When the band of the Si-O stretch of OH bonded to Si (mixed with the motion of the slab's own bonds; 3 modes per cell) at the reacting site before the step Hf-O-H* + ZnEt2 → Hf-O-ZnEt* + C2H6 (earlier: HfCl4 binds at O-H and loses Cl as HCl, then H2O replaces the grafted group's Cl with OH, releasing HCl (three times)) on α-cristobalite SiO2(101) with 4.9 single silanols per nm² (1.6 nm² cell) is calculated with rev-vdW-DF2 (remark: such values missed their lab check in r2SCAN+rVV10), the intensity-weighted mean harmonic frequency is 926 cm-1.